First-principles data

theta-Al2O3 (C2/m), vacancy of O next to a vacancy of O, charge +1, spin 1/2, on the O site with 3 Al at a mean 1.83 Å and the O site with 3 Al at a mean 1.79 Å, about C1 symmetry, nucleus: O with 3 Al at 1.76 to 1.88 Å, 1.78 Å from the atom with the most spin by DFT-HSE06 (remark: this charge is never the stable one) → principal ¹⁷O hyperfine value (smallest in size) -8.02 MHz, principal ¹⁷O hyperfine value (middle in size) -8.27 MHz, principal ¹⁷O hyperfine value (largest in size) -20.7 MHz, core-polarization part of the isotropic ¹⁷O hyperfine coupling 3.03 MHz